Relaxed structures from a DFT study of the gas-phase protolysis TaF5 + CH3C(O)OH → Ta(CH3C(O)O)F4 + HF

They can include metastable forms and fragments. Learned potentials proposed many of the starting structures.

A free molecule (2 C, 4 F, 3 H, 2 O and 1 Ta atoms, singlet), relaxed in ωB97X-D3(BJ):
12
pbc="F F F"
Ta 1.618 -0.641 0.417
C -2.01 0.801 -0.51
H -2.747 0.517 0.252
H -2.297 0.331 -1.465
H -1.974 1.888 -0.651
C -0.663 0.282 -0.141
O -0.511 -0.799 0.522
O 0.413 0.871 -0.496
F 1.475 -1.555 -1.22
F 3.244 0.12 -0.051
F 1.959 -2.202 1.359
F 1.492 0.387 1.986

The reactants' complex (2 C, 5 F, 4 H, 2 O and 1 Ta atoms, singlet), relaxed in ωB97X-D3(BJ):
14
pbc="F F F"
Ta 1.191 0.668 -1.558
F 2.641 0.905 -2.684
F 0.038 1.896 -2.364
F 0.395 -0.765 -2.485
F 1.694 1.924 -0.247
F 2.088 -0.676 -0.461
C -1.882 -0.375 1.616
H -1.759 0.382 2.408
H -2.704 -0.064 0.96
H -2.088 -1.342 2.09
C -0.605 -0.426 0.842
O -0.432 0.291 -0.158
O 0.302 -1.239 1.302
H 1.121 -1.178 0.738
